Computed values

Task: estimate the optB88-vdW//rev-vdW-DF2 result for Ti(CH$_3$CH(CH$_3$)OH)(NH)* on N–Ti-terminated TiN(100) (remark: the same calculation in rev-vdW-DF2 missed its lab check).
Answer: formation energy with Ti(s), CH$_4$(g), H$_2$O(g), NH$_3$(g) and H$_2$(g) as reference species 1.02 eV

Task: estimate the PBE0-D3(BJ)//ωB97X-D3(BJ) result for the gas-phase dissociative electron attachment e⁻ + Ti(C5Me5)(OMe) → Ti(C5Me5)⁻ + OCH3 (remark: not checked against measurements; a ground state's spin is unsure).
Answer: thermochemical threshold E$_{th}$(0 K) 4.48 eV